Computed values

MgCoO2 (Pmmm, orthorhombic), under biaxial strain of -1% in the (100) plane / DFT (LDA) / mean atomic volume 8.7 Å^3/atom